Simulation summary

second intermediate that forms as water, with the help of H2SO4, splits the Si–N bond of the silicon nitride model cluster Si(NHSiH3)3-NH2 in aqueous solution, 3 further explicit waters, etchant at 1 mol/L, its parts already together, associative path; at this point: adduct
functional: ωB97M-V/SMD//B3LYP-D4
WBI of the Si–N bond to the leaving group: 0.44
central Si atomic charge (IAO): 1.72 e
IAO-derived partial atomic charge on the N being displaced: -0.76 e
WBI of the newly formed Si–O bond: 0.43

first transition state in the aqueous cleavage of the Si-N bond of Si(NHSiH3)2(OH)-NHSiH3 (a cluster model of silicon nitride) by HF with H3O⁺, 3 further explicit waters, etchant at 1 mol/L, its parts already together, associative path; at this point: Si-F forms and 2 H transfers
functional: ωB97M-V/SMD//B3LYP-D4
WBI of the Si–N bond to the leaving group: 0.55
central Si atomic charge (IAO): 1.79 e
IAO-derived partial atomic charge on the N being displaced: -0.95 e
Wiberg bond index of the forming Si–F bond: 0.12

third saddle point on the path by which the OH⁻ anion cleaves the Si–N bond of the silicon nitride model compound SiF3-NHSiH3 in water, 3 further explicit waters, etchant at 1 mol/L, associative path; at this point: H transfer
functional: ωB97M-V/SMD//B3LYP-D4
WBI of the Si–N bond to the leaving group: 0.40
central Si atomic charge (IAO): 1.97 e
IAO-derived partial atomic charge on the N being displaced: -0.96 e

second intermediate in the aqueous cleavage of the Si-N bond of Si(NH2)F2-NH2 (a cluster model of silicon nitride) by F⁻, 3 further explicit waters, etchant at 1 mol/L, associative path; at this point: adduct
functional: ωB97M-V/SMD//B3LYP-D4
WBI of the Si–N bond to the leaving group: 0.72
central Si atomic charge (IAO): 1.88 e
IAO-derived partial atomic charge on the N being displaced: -1.01 e
WBI of the newly formed Si–O bond: 0.69

silicon nitride cluster model SiF3-N(SiH3)2 at the first transition state of its HF-facilitated Si–N hydrolysis in water, 3 further explicit waters, etchant at 1 mol/L, associative path; at this point: Si-F forms and H transfer
functional: ωB97M-V/SMD//B3LYP-D4
WBI of the Si–N bond to the leaving group: 0.82
central Si atomic charge (IAO): 2.04 e
IAO-derived partial atomic charge on the N being displaced: -1.35 e
Wiberg bond index of the forming Si–F bond: 0.11

second transition state in the aqueous cleavage of the Si-N bond of SiF3-NHSiH3 (a cluster model of silicon nitride) by HF2⁻ with NH4⁺, 3 further explicit waters, etchant at 1 mol/L, its parts already together, associative path; at this point: 2 H transfers
functional: ωB97M-V/SMD//B3LYP-D4
WBI of the Si–N bond to the leaving group: 0.64
central Si atomic charge (IAO): 2.03 e
IAO-derived partial atomic charge on the N being displaced: -1.08 e

first transition state in the aqueous cleavage of the Si-N bond of Si(NH2)2F-NHSiH3 (a cluster model of silicon nitride) by H2O2 (keeping its O-O bond), 3 further explicit waters, etchant at 1 mol/L, associative path; at this point: Si-O forms
functional: ωB97M-V/SMD//B3LYP-D4
WBI of the Si–N bond to the leaving group: 0.79
central Si atomic charge (IAO): 1.83 e
IAO-derived partial atomic charge on the N being displaced: -1.19 e
Wiberg bond index of the forming Si–O bond: 0.15

second reaction intermediate for cleavage of the Si–N bond in Si(NH2)3-NHSiF3 (silicon nitride cluster model) by HF2⁻ in aqueous solution, 3 further explicit waters, etchant at 1 mol/L, associative path; at this point: adduct
functional: ωB97M-V/SMD//B3LYP-D4
WBI of the Si–N bond to the leaving group: 0.54
central Si atomic charge (IAO): 1.75 e
IAO-derived partial atomic charge on the N being displaced: -1.22 e
WBI of the newly formed Si–F bond: 0.40